r2SCAN+D4 run on α-P4S4 finished: formation energy = -0.16 eV/atom; vs experimental value: P4S4 (phase not stated): formation enthalpy -170.5 kJ/mol (298 K)
r2SCAN run on intermetallic V6MoMn (R-3m, no. 166) finished: formation energy = -0.07 eV/atom
r2SCAN run on Rh6Sn3B2Bi2 (P-62m) finished: formation energy = -0.11 eV/atom
r2SCAN run on intermetallic Er5HgTl3 (P63/mcm, no. 193) finished: formation energy = -0.49 eV/atom
r2SCAN run on ScZr2N3 (C2/m) finished: formation energy = -2.05 eV/atom
r2SCAN run on tungsten germanide WGe2 (I4/mmm, no. 139) finished: formation energy = 0.13 eV/atom
r2SCAN run on Ni15RhGe4 (P4/mmm) finished: formation energy = -0.17 eV/atom
r2SCAN run on Ta4CN (C2/m, no. 12) finished: formation energy = -0.83 eV/atom
r2SCAN run on intermetallic Sc3TaRh4 (Im-3m, no. 229) finished: formation energy = -0.86 eV/atom
PBEsol run on zirconium titanium germanide ZrTi2Ge (Cmcm, no. 63) finished: formation energy = -0.61 eV/atom
PBEsol run on barium lanthanum niobium oxide BaLaNb2O6 (P4/mmm, no. 123) finished: formation energy = -2.90 eV/atom
HSE06 run on NiAs-type AlP (P63/mmc) finished: formation energy = -0.45 eV/atom; vs experimental value: AlP (F-43m): formation enthalpy -166.5 kJ/mol (single crystal, 298 K)
r2SCAN run on Bi2Sn2Te5 (P-3m1) finished: formation energy = -0.27 eV/atom
r2SCAN run on barium mercury oxide BaHgO2 (R-3m, no. 166) finished: formation energy = -1.78 eV/atom
r2SCAN+rVV10 run on intermetallic Na13Cd2 (P-1, no. 2) finished: formation energy = 0.01 eV/atom
r2SCAN+U+rVV10 run on Ba4CaCu2O9C (Cmm2, no. 35) finished: formation energy = -2.37 eV/atom
r2SCAN run on ordered Ga0.75Al0.25N (Pm, no. 6) finished: formation energy = -0.89 eV/atom
r2SCAN run on sodium tin oxide Na4SnO3 (Cc, no. 9) finished: formation energy = -1.54 eV/atom
r2SCAN run on Er2Fe3Al (R-3m) finished: formation energy = -0.18 eV/atom
HSE06 run on diamond-cubic Ge (Fd-3m) finished: formation energy = 0.00 eV/atom
r2SCAN run on rubidium indium oxide RbIn3O5 (Pnma, no. 62) finished: formation energy = -1.80 eV/atom
r2SCAN+rVV10 run on CuAg2SbTe4 (I-42m, no. 121) finished: formation energy = -0.01 eV/atom
r2SCAN+U run on Sr2FeUO6 (P21/c) finished: formation energy = -3.00 eV/atom
HSE06 run on cadmium beryllium selenide CdBeSe2 (I-42d, no. 122) finished: formation energy = -0.81 eV/atom
r2SCAN+U run on copper nickel oxide Cu2NiO2 (C2/c, no. 15) finished: formation energy = -0.66 eV/atom
r2SCAN+U run on CrGeO4 (I41md, no. 109) finished: formation energy = -1.98 eV/atom
r2SCAN run on y-Y2Si2O7 finished: formation energy = -3.50 eV/atom
r2SCAN run on potassium strontium cadmium antimonide K2SrCdSb2 (Pmc21, no. 26) finished: formation energy = -0.79 eV/atom
r2SCAN run on La2IrO6 (P21/c) finished: formation energy = -2.49 eV/atom
r2SCAN run on CdAlSbTe (R3m) finished: formation energy = -0.40 eV/atom
HSE06 run on Ga2SiTe (P-4m2) finished: formation energy = -0.19 eV/atom
r2SCAN run on intermetallic NdPtIn (P-62m, no. 189) finished: formation energy = -1.09 eV/atom